| Formula | Symmetry | Case | Theory | Remark | Result |
|---|---|---|---|---|---|
| Zn4MgSTe4 | I-4m2 | uniaxially strained by +1.5% along [110] | SevenNet-0 (machine-learned potential) | - | volume 28.5 A^3/atom |
| fluorite-type nickel disilicide | - | - | WC | without LO-TO splitting | highest phonon wavenumber at q = 0 (without LO–TO splitting) 334 1/cm |
| Cu6CaAs2 | P4/mmm | - | SCAN+rVV10 | - | near-Fermi-level density of states (DOS, window half-width ≈ 0.2 eV) 0.307 states/eV per atom |
| CoAuInSb | Pmn21 | - | mBEEF | - | near-Fermi-level density of states (DOS, window half-width ≈ 0.4 eV) 0.530 states/eV per atom |